Formula	Symmetry	Case	Functional	Remark	Ionization energy [eV]
Al5NP3As(010)	Imm2	5.7 Å slab	hybrid DFT (HSE06)	-	5.34
MgSrBaAs2(110)	Cmc21	13.1 Å slab	HISS+SOC	-	3.19
SrSn2As2	R-3m	(11-20) surface, 8.4 Å film	HISS+SOC	-	4.17
zinc tantalate(100)	Imm2	5.6 Å slab	r2SCAN+rVV10	-	7.12
NaGeP(10-10)	P63mc	12.5 Å slab	BEEF-vdW	-	3.99
HgSn5Se6(010)	C2/m	12.5 Å slab	HSEsol	doubtful: this k-mesh is coarse for a metal	4.65
MgBeSn2As4	I-4	(100) surface, 8.7 Å film	hybrid DFT (HSE06)	-	4.80
gallium orthovanadate(110)	Cmcm	9.2 Å slab	vdW-DF-C09	-	4.15